DFT results

Q: What does one-shot HSE06 on r2SCAN+rVV10 orbitals and geometries give for a vacuum-separated HfO2 (001) slab containing 6 cation planes and constructed from the non-centrosymmetric orthorhombic structure (space group Pca2_1) (polar axis [001], (1×2) slab, 2 OH⁻/H⁺ adsorbed on the positive/negative faces and 1 Hf-site Zr per 52 Å² cell, dopants in the first cation layer of the positively polarized face) (remark: not checked against measurements)?
A: The solution energy (taking up monoclinic ZrO2 and giving off monoclinic HfO2) is -0.076 eV per Zr.

Task: estimate the PBEsol result for the Σ11 (110) twist grain boundary in bcc Mo (remark: the same calculation in r2SCAN missed its lab check).
Answer: excess energy of the grain boundary per unit area 1.064 J m-2

Task: estimate the transition-state theory on r2SCAN+rVV10 result for one Cl atom on free-standing graphene with a six-atom hole (one ring) whose 6 rim atoms each carry one H (remark: not checked against measurements; rough, by a factor of ten or more; no tunnelling).
Answer: decadic logarithm of the rate coefficient in s⁻¹ for surmounting the through-sheet barrier from the landing site at 25 °C -16.4, log10 of the prefactor for crossing the barrier through the sheet in s⁻¹ (from where it lands, 25 °C) 11.7, decadic logarithm of the rate coefficient in s⁻¹ for surmounting the through-sheet barrier from the landing site at 400 °C -0.7 and log10 of the prefactor for crossing the barrier through the sheet in s⁻¹ (from where it lands, 400 °C) 11.7

Q: What does HSE06 on r2SCAN geometries give for an O atom (bonded to 1 In, 1 Ga and 2 Zn; 3.80 Å from the defect) at interstitial H (charge -1; as a hydroxyl; nearest metals Zn at 2.5 Å, In at 2.7 Å, In at 2.8 Å, Ga at 2.9 Å and Zn at 2.9 Å) in amorphous 2:2:1 indium-gallium-zinc oxide (remark: such values missed their lab check; a learned potential made the glass; it may ionize in a larger cell; metals trap two of the electrons, and in HSE06 such forms are almost never as stable as charge +1; includes a lasting rearrangement of the glass)?
A: The nuclear quadrupole coupling constant C_Q of ¹⁷O is -2.21 MHz.

Q: What does harmonic transition-state theory on RPBE//rev-vdW-DF2 give for Si3H8* → SiH3SiHSiH3* + H* on the Si-terminated NbSi2(10-12) surface (remark: it probably has a faster way to split)?
A: The log10 of the forward rate constant in s⁻¹ at 200 °C is 11.2, the log10 of the forward rate constant in s⁻¹ at 300 °C is 11.5, the log10 of the forward rate constant in s⁻¹ at 400 °C is 11.8, the log10 of the reverse rate constant in s⁻¹ at 300 °C, per site at unit coverages is 2.8 and the log10 of the fraction of gas-phase collisions with the surface that lead to reaction at 300 °C is -6.0.

Task: estimate the r2SCAN-D4//ωB97X-D3(BJ) result for the gas-phase ion-pair dissociation e⁻ + MoF5Cl → MoF5⁺ + Cl⁻ + e⁻ (remark: not checked against measurements).
Answer: thermochemical onset at 0 K 8.63 eV

Task: estimate the rev-vdW-DF2 result for rocksalt vanadium carbide (Fm-3m, No. 225) (remark: not checked against measurements).
Answer: heat of formation at 298 K from harmonic phonons -0.543 eV atom⁻¹

Task: estimate the ωB97M-V//ωB97X-D3(BJ) result for the gas-phase dissociation AlCl3(NH3)⁺ → AlCl2(NH3) + Cl⁺ (remark: not checked against measurements).
Answer: ΔE of dissociation at 0 K 8.14 eV

Task: estimate the RPBE//rev-vdW-DF2 result for the dissociation of adsorbed SiHI2 into adsorbed SiI2 and H on the Co/Si-terminated CoSi(100) surface.
Answer: energy barrier for the surface reaction from the adsorbed initial state 0.03 eV

Q: What does r2SCAN ΔSCF on r2SCAN+rVV10 geometries give for a Cl atom (in Cl3Hf; bonded to Hf, and to Pt of the surface) of the adsorbed product of the step HfCl4 → HfCl3* + Cl* on bare (111)-oriented platinum surface (0.94 nm⁻² coverage) (remark: not checked against measurements; the program warned about the relaxation's electronic state; the product may have lower forms)?
A: The Cl 2p3/2 core-level shift (CLS) from Cl bound to Hf in gas-phase HfCl4 after conversion to the vacuum scale by adding the adsorbate-free surface's work function is -2.37 eV, the initial-state term of ΔEB(Cl 2p3/2) relative to Cl attached to Hf in HfCl4 gas, after adding the work function Φ of the adsorbate-free surface is 0.33 eV and the Cl 2p3/2 BE shift due to final-state effects, referenced to Cl bound to Hf in HfCl4 vapor (WF of the adsorbate-free surface added to the BE) is -2.70 eV.

Task: estimate the PBEsol ΔSCF on r2SCAN+rVV10 geometries result for an I atom (in I3Ti; bonded to Ti, and to Si of the surface; one of 2 alike) of reacted TiI4 (split into I3Ti (on Si) and I (on Si)) on clean Si(100)-p(2×2) with buckled dimers (0.85 nm⁻² coverage) (remark: not checked against measurements; other products may be lower).
Answer: core-level I 3d5/2 binding-energy shift (relative to I bonded to Ti in gaseous titanium tetraiodide) -1.20 eV

Q: What does PBEsol ΔSCF on r2SCAN+rVV10 geometries give for an F atom (bonded to Zr of the surface) of reacted XeF2 (split into Xe (on Zr) and 2 × F (on Zr)) on clean monoclinic ZrO2(-111) surface (0.75 nm⁻² coverage) (remark: its lab check passed, but had no case like this; other products may be lower)?
A: The EB(F 1s) (adsorbate-free surface E_vac = 0, calibrated to one experimental line) is 688.77 eV.

Q: What does scalar-relativistic MP2 give for the isolated neutral Si–Mn diatomic system (lowest potential curve found, separated-atom asymptote set to zero) (remark: not checked against measurements)?
A: The pair potential V(r) at r = 1 Å is 59.13 eV, the pair potential V(r) at r = 1.4 Å is 9.386 eV, the pair potential V(r) at r = 1.5 Å is 5.543 eV, the pair potential V(r) at r = 1.6 Å is 3.009 eV, the pair potential V(r) at r = 1.8 Å is 1.428 eV and the pair potential V(r) at r = 2 Å is -0.270 eV.

Task: estimate the harmonic transition-state theory on RPBE//rev-vdW-DF2 result for the reaction TiCpCl3* → TiCpCl2* + Cl* on Si-terminated C49-TiSi2(021) (axes a < c < b) (remark: the surface itself rearranges; DFT didn't follow the whole path).
Answer: log10 of the reverse rate constant in s⁻¹ at 300 °C, per site at unit coverages 0.6

Q: What does PBE0-D3(BJ) give for gaseous SiH3(NSi2H6) (NSi2H6: disilylamido)?
A: The Si-H bond distance, center to ligand is 1.487 Å, the Si-N bond distance, center to ligand is 1.735 Å, the IAO charge on the central Si is 0.79 e and the QTAIM charge on the central Si is 2.83 e.

Q: What does HSE06-D3(BJ)//r2SCAN+rVV10 give for the reaction O-H* + ZnEt2 → O-ZnEt* + C2H6 (ZnEt2 = diethylzinc) on a-Al2O3 with a surface OH coverage of 7.2 per nm² (simulation cell cross-section 1.11 nm²) (remark: not checked against measurements; one patch of a glass that a learned potential made; the slab has a lower form)?
A: The final-state energy with products adsorbed, relative to reactants at infinite separation is -2.31 eV, the overall reaction energy, separated reactants to separated products is -2.00 eV and the energy cost of desorbing the volatile by-product is 0.31 eV.

Task: estimate the r2SCAN+rVV10 on rescaled rev-vdW-DF2 geometries result for Al in place of one Rh atom 0.2 Å below the Al/Rh-terminated RhAl(110) surface (remark: the same calculation in rev-vdW-DF2 missed its lab check on pure metals; reference state: run without spin, though it may be magnetic).
Answer: segregation energy E_seg with respect to the same type of site at a depth of 4.3 Å (negative if this site is favoured) -1.71 eV

Q: What does LAK on r2SCAN geometries give for an O atom (bonded to 1 In and 3 Zn; 2.62 Å from the defect) at an O vacancy (charge 0; the missing O was bonded to 1 In and 3 Zn; nearest metals Zn at 1.6 Å, Zn at 1.7 Å, In at 2.2 Å, Zn at 2.6 Å and Zn at 3.1 Å) in amorphous In-Zn oxide (In:Zn = 1:5) (remark: such values missed their lab check; a learned potential made the glass)?
A: The nuclear quadrupole coupling constant C_Q of ¹⁷O is -2.49 MHz.

Q: What does B2GP-PLYP-D3(BJ)//ωB97X-D3(BJ) give for the gas-phase dissociative electron attachment e⁻ + ReO2(NMe2) → ReO(NMe2)⁻ + O (remark: not checked against measurements)?
A: The thermochemical onset at 0 K is 6.27 eV.

Task: estimate the scalar-relativistic r2SCAN result for the isolated neutral Se–Sn diatomic system (state: lowest found, ratio: interaction energy / unscreened nuclear repulsion energy) (remark: not checked against measurements).
Answer: φ(r = 2.2 Å) -0.000404

Task: estimate the r2SCAN result for a Sn interstitial defect (Sn_i) in cuprite (copper(I) oxide) (in the most stable geometry along its diffusion pathway) (remark: a rival form or path lies close; not checked against measurements).
Answer: relaxation volume in charge state +2 with the Fermi level at the valence band maximum 21.0 Å3 and trace of the relaxation volume tensor for q = +2, EF at the CBM 26.9 Å3

Task: estimate the r2SCAN result for a Ga atom (neighbours O at 1.83, 1.90 and 1.91 Å; nearest metal Zn at 2.86 Å; 1.88 Å from the defect) with the most spin in its sphere at an O vacancy (charge +1; the missing O was bonded to 1 In and 2 Ga; nearest metals Ga at 1.7 Å, Ga at 1.9 Å, In at 2.6 Å, Ga at 3.1 Å and Zn at 3.4 Å) in amorphous 2:1:2 indium-gallium-zinc oxide (remark: a learned potential made the glass; this form is never the stable one in HSE06).
Answer: atomic s spin population ρs in the PAW sphere 0.058 electrons, atomic p spin population (PAW sphere) 0.081 electrons and d component of the site-projected spin magnetisation (PAW sphere) 0.013 electrons

Q: What does r2SCAN ΔSCF on r2SCAN+rVV10 geometries give for a surface Ta atom (bonded to 5 N, and to F of the adsorbate; 0.5 Å below the adsorbate-free surface's top heavy atom; one of 2 alike) beside reacted NF3 (split into N (on Ta) and 3 × F (on Ta)) on bare cubic TaN(100), distorted (coverage 0.65 per nm²) (remark: its lab check passed, but had no case like this; the thin slab distorts; the surface is metastable, as it has a lower form; the slab is probably too thin, so it may be 0.4 eV off; its calibration, in a metal, may not carry over; other products may be lower)?
A: The Ta 4f7/2 BE (vs. EF, one-point calibration to experiment) is 24.34 eV.

Q: What does r2SCAN+rVV10 give for SiMeCl3 adsorbed on TiN(111), with a full layer of NH in the places of the next N (coverage 1.08 × 10¹⁴ cm⁻², molecular state) (remark: not checked against measurements; an idealized termination)?
A: The adsorption energy, negative when adsorption is favourable is -0.46 eV.